γ-TiH in P42/mmc, +3% biaxial strain parallel to (001), zero out-of-plane strain
functional: DFT (PBE)
wavenumber of the lowest-lying optical phonon at the Brillouin zone centre (negative if imaginary): 182.5 cm⁻¹

YGa2AlO6 in R3
functional: MACE-MPA-0+D3(BJ) (machine-learned potential)
E_f: -2.7 eV/atom

Mg2ZnO3 in I4/mmm, biaxially strained by -0.75% in the (001) plane
functional: rigid-ion Morse (force field)
E_strain: 1.130 meV/atom
average in-plane stress (tensile positive): -2.624 GPa

InGaAl2Sb4 in P3m1, biaxially strained by -2% in the (0001) plane
functional: DFT (PBEsol)
lattice parameter a: 4.316 Å
c-axis lattice parameter: 14.64 Å
density: 5.103 g/cm^3
⟨d_NN⟩: 2.659 Å
shortest Sb–neighbor distance in the first coordination shell: 2.640 Å
maximum distance from Sb to its first-shell neighbors: 2.805 Å

IrPt2PdSi4 in Pm, -1.5% axial strain in the [001] direction
functional: MACE-MPA-0 (machine-learned potential)
E_strain: 1.796 meV/atom
uniaxial stress (tension positive): -2.556 GPa

cubic perovskite LiNbO3
functional: hybrid DFT (HSE06)
theoretical bandgap energy: 3.0 eV
experiment: LiNbO3 (trigonal, R3c): band gap = 4.2 eV (single crystal)

rutile TiO2
functional: GW (G₀W₀@LDA)
theoretical direct band gap: 3.268 eV
experiment: smallest direct gap = 3.2 eV (rutile)

LaSi6 in P4/nbm, in the LaAl6 lattice
functional: DFT (PBEsol)
⟨d_NN⟩: 2.651 Å
mean first-shell distance at the Si site: 2.638 Å

K4OI2 in I4/mmm, biaxially strained by -2% in the (100) plane
functional: DFT (PBE)
average volume per atom: 35 Å³/atom

LiAu2PbSn2 in R3m
functional: DFT (LDA)
E_f: -0.2 eV/atom

TiSnS4, sheet
functional: DFT (PBE)
electron affinity χ: 6.3 eV

SnReTe4 in P3m1
functional: DFT (r2SCAN)
theoretical bandgap energy: 0.0 eV

BiSbS3, sheet
functional: DFT (PBE)
ionization potential (IP): 5.9 eV

Ga3N2As in P3m1
functional: TPSS
remark: doubtful
electronic DOS in a window of about ±0.4 eV centered on the Fermi energy: 0.128 states/eV per atom

HfZrNbSe6, sheet, +1.5% in-plane biaxial strain
functional: WC
remark: doubtful
electronic DOS in a window of about ±0.2 eV centered on the Fermi energy: 0.555 states/eV per atom

Ta2WMo2 in C2/m, +1.5% biaxial strain in the (001) plane
functional: PET-MAD-S 1.6 (machine-learned potential)
E_strain: 6.786 meV/atom
average in-plane stress (tensile positive): 4.386 GPa

CrMnB8 in C2/m
functional: PET-OMat-S (machine-learned potential)
bulk modulus B_0: 269 GPa

TaMoS3Se in P3m1
functional: PBE+rVV10L
remark: doubtful: it includes the strain energy of another functional's geometry
E_f: -1.0 eV/atom

CoCuGeSi in Pmc21, -2.4% axial strain in the [010] direction
functional: DFT (PBEsol)
electronic DOS in a window of about ±0.2 eV centered on the Fermi energy: 0.298 states/eV per atom
E_strain: 3.332 meV/atom
uniaxial stress (tension positive): -3.157 GPa

Y3Al2InN6 in P31m
functional: PET-OMat-S (machine-learned potential)
E_f: -1.1 eV/atom

Ta3Mn3Sb2 in Pmm2, biaxially strained by -1.2% in the (010) plane
functional: DFT (PBE)
electronic DOS in a window of about ±0.2 eV centered on the Fermi energy: 0.636 states/eV per atom
spin polarization ratio near the Fermi energy: 29.41 %
highest spin magnetic moment among all atomic sites: 2.313 μ_B
E_strain: 5.064 meV/atom
average in-plane stress (tensile positive): -4.162 GPa

NaGa4 in I4/mmm
functional: AM05
electronic DOS in a window of about ±0.2 eV centered on the Fermi energy: 0.203 states/eV per atom

HfSi2N4 in R3m, -3% biaxial strain in the (11-20) plane
functional: DFT (PBE)
theoretical direct band gap: 2.213 eV

BaCdBiF in P4/nmm, +2% uniaxial strain along [001], other dimensions held
functional: PET-MAD-S 1.6 (machine-learned potential)
remark: without LO-TO splitting
highest Γ-point phonon frequency: 212 cm⁻¹